DFT results

clean CoSi2(111) surface with Si–Co–Si trilayer termination, I atom (bonded to Si and Co of the surface; one of 2 alike) of reacted SiI4 (split into I2Si (on Co and Si) and 2 × I (on Co and Si)), surface coverage 0.91 nm⁻² | r2SCAN on r2SCAN+rVV10 geometries (remark: other products may be lower) | Bader charge of I (ground state): -0.33 e | Bader charge of I (with the core hole, counting its charge): 0.04 e | adsorbate's gain of Bader electrons with the core hole (which overstates the charge transfer): 0.74